{"formula": "trigonal Hf2ScN", "sg": "P-3m1", "case": "O as a dilute alloying solute", "xc": "r2SCAN", "solution energy of O on the N site [eV]": -6.68, "heat of solution of oxygen on the nitrogen sublattice at the solubility limit [eV]": 0.33, "volume change per O atom substituting for N [Å³]": -1.8}
{"formula": "Sc2InN", "sg": "P63/mmc", "case": "dilute O solute", "xc": "r2SCAN", "solution energy of O on the N site [eV]": -5.62, "heat of solution of oxygen on the nitrogen sublattice at the solubility limit [eV]": 0.75, "volume change per O atom substituting for N [Å³]": -1.5}
{"formula": "rhombohedral Ta2TiSc2N5", "sg": "R-3m", "case": "O as a dilute alloying solute", "xc": "r2SCAN", "solution energy of O on the N site [eV]": -5.08, "heat of solution of oxygen on the nitrogen sublattice at the solubility limit [eV]": 0.33, "volume change per O atom substituting for N [Å³]": -0.5}